Computed values

## diffusion of the B interstitial or interstitialcy along the Σ5 (210)[001] symmetric tilt grain boundary in diamond-cubic Si, charge 0
DFT-PBEsol results
remark: not checked against measurements
ΔE_m ([001]): 1.09 eV
ΔE_m ([1-20]): 1.11 eV
minimum migration barrier over directions, relative to the bulk value: 0.36 eV
migration barrier in the easiest direction minus the bulk's, plus the segregation energy: -0.25 eV

## amorphous In2O3, In atom (bonded to 5 O at 2.03 to 2.45 Å), defect-free, quenched sample 2
HSE06 on r2SCAN geometries results
remark: such values missed their lab check, which had only other elements; a learned potential made the glass
indium-115 quadrupolar coupling C_Q: -205 MHz

## In-Ga-Zn oxide (amorphous, 1:1:2 metal atomic ratio), O atom (bonded to 2 In and 1 Ga at 1.84 to 2.09 Å), defect-free, quenched sample 1
DFT-r2SCAN results
remark: such values missed their lab check; a learned potential made the glass
electric quadrupole coupling constant C_Q of the O-17 nucleus: 4.92 MHz
asymmetry parameter of the nuclear quadrupole interaction: 0.28

## gas-phase abstraction Mo(PhEt)2 + H → Mo(cyclo[C(CH2CH2)CHCHCHCHCH])(PhEt) + H2, PhEt: ethylbenzene
ωB97M-V//ωB97X-D3(BJ) results
remark: this method missed its lab check on transition metals' reaction enthalpies
Δ_rH(298 K): -7.6 kJ mol⁻¹
Gibbs free energy of reaction at 100 °C and 1 bar: -19.4 kJ mol⁻¹
Gibbs free energy of reaction at 200 °C and 1 bar: -23.2 kJ mol⁻¹
Gibbs free energy of reaction at 300 °C and 1 bar: -27.2 kJ mol⁻¹
Gibbs free energy of reaction at 400 °C and 1 bar: -31.3 kJ mol⁻¹